First-principles data

Q: What does rev-vdW-DF2 give for hexagonal Ga4Se3S in P6_3mc, No. 186 (+2.4% axial strain in the [1-100] direction)?
A: The V/N is 24 Å³ per atom.

Task: estimate the PET-OMAD-S+D3(BJ) (machine-learned potential) result for monoclinic C14H8S2 in P2_1/c, No. 14.
Answer: bulk elastic modulus 12 GPa

Q: What does GGA-PBEsol give for monoclinic NiCs2IClBr2 in Pm, No. 6?
A: The bulk elastic modulus is 10 GPa.

Q: What does SevenNet-l3i5 (machine-learned potential) give for Ag2Al in Cmmm (+0.5% uniaxial strain along [010])?
A: The strain-induced change in total energy is 0.059 meV atom⁻¹ and the axial stress under uniaxial loading (tensile positive) is 0.220 GPa.

Q: What does WC give for hexagonal Cr4NiGaC2 (chromium nickel gallium carbide) in P-6m2, No. 187?
A: The calculated VBM–CBM gap is 0.0 eV.

Task: estimate the optB86b-vdW result for tetragonal SrCu2GeS4 in I-42m, No. 121 (remark: doubtful: it includes the strain energy of another functional's geometry).
Answer: formation energy -0.9 eV per atom

Task: estimate the PET-MAD-S 1.6 (machine-learned potential) result for CsMg2Hg2As3 in Pmmm.
Answer: wavenumber of the lowest-lying optical phonon at the Brillouin zone centre (negative if imaginary) -30.36 cm-1

Task: estimate the GGA-PBEsol result for BaGa2B2O7 in Cmcm (-3% biaxial strain in the (001) plane).
Answer: strain-induced change in total energy 16.17 meV atom⁻¹ and average in-plane normal stress (+ tensile, − compressive) -6.921 GPa

Task: estimate the r²SCAN result for monoclinic MgCd3Zn2Se6 (magnesium cadmium zinc selenide) in Cm, No. 8 (biaxially strained by -1.5% in the (001) plane, cell otherwise fixed).
Answer: orientationally averaged effective hole mass (harmonic average) 0.373 m_e, strain-induced change in total energy 5.004 meV atom⁻¹ and average in-plane normal stress (+ tensile, − compressive) -1.914 GPa

Task: estimate the r²SCAN result for hexagonal Mg-Zn-In-Ga compound Mg12Zn2In3Ga in P-6, No. 174 ((10-10) in-plane biaxial strain of +1%).
Answer: near-Fermi-level density of states (DOS, window half-width ≈ 0.4 eV) 0.363 states/eV per atom, strain-induced change in total energy 1.304 meV atom⁻¹ and average in-plane normal stress (+ tensile, − compressive) 0.807 GPa

Task: estimate the LAK result for tetragonal Au-Cu-Li compound AuCu2Li in I-4m2, No. 119 ((110) in-plane biaxial strain of +1.6%).
Answer: calculated VBM–CBM gap 0.0 eV

Task: estimate the rVV10 result for monoclinic benzene (C6H6) in P2_1/c, No. 14 (at 4 GPa) (remark: doubtful).
Answer: orientationally averaged effective hole mass (harmonic average) 1.840 m_e